r2SCAN molecular dynamics gives the recoil ejection of N from the surface of initially clean Cu(111) surface with N at a coverage of 6.1 × 10¹⁴ cm⁻² (PKA: N with 4 N–Cu bonds to the surface, depth from topmost atom: 0.16 Å, E_PKA = 6.124 eV, direction: outward normal, cell: 0.66 nm², temperature: 0 K, one trajectory) a kinetic energy of the N along the normal (at 5.98 fs) of 5.37 eV, a kinetic energy of the N along the normal (at 12.76 fs) of 3.53 eV, a kinetic energy of the N along the normal (at 19.92 fs) of 2.01 eV, a kinetic energy of the N along the normal (at 31.91 fs) of 1.00 eV, a kinetic energy of the N along the normal (at 47.44 fs) of 0.65 eV and a kinetic energy of the N along the normal (at 64.29 fs) of 0.47 eV.